monoclinic strontium zinc tungstate (P21/c, No. 14), under biaxial strain of +1.5% in the (001) plane by HSE06 => calculated minimum direct band gap 4.661 eV
SnGeSSe (R3m) by PET-OMAD-S (machine-learned potential) => polycrystalline shear modulus in the Voigt-Reuss-Hill approximation 25.43 GPa, VRH-averaged elastic modulus E 64.31 GPa, second-order elastic constant C11 90.18 GPa, second-order elastic constant C12 27.06 GPa, second-order elastic constant C13 33.51 GPa, second-order elastic constant C33 52.11 GPa
Sc3C2Br (P-3m1), on the lattice of Sc3C2Cl by HSE06 => calculated minimum direct band gap 1.282 eV
monoclinic Li4Nb3Mn3Te2O16 (Cm, No. 8), uniaxial [010] strain of -1.2% by PBE (remark: not the ground state) => net magnetic moment μ 0.52 μB per atom
rhombohedral zinc silicon nitride (R3m, No. 160) by LDA => mean atomic volume 10.1 Å3/atom
monoclinic CdHg5S6 (Pm, No. 6), under biaxial strain of -2.25% in the (001) plane by PBE => strain energy Es 7.455 meV atom⁻¹, mean biaxial stress (tension positive) -1.988 GPa
rhombohedral ordered Hg0.5Zn0.5Te (R3m, No. 160), under biaxial strain of +2% in the (0001) plane by rev-vdW-DF2 => strain energy Es 5.938 meV atom⁻¹, mean biaxial stress (tension positive) 1.376 GPa
hexagonal ordered W0.5Mo0.5Te2 (P-6m2, No. 187), +4.5% (0001) biaxial strain, out-of-plane dimension fixed by HSE06 => calculated band-gap energy 0.70 eV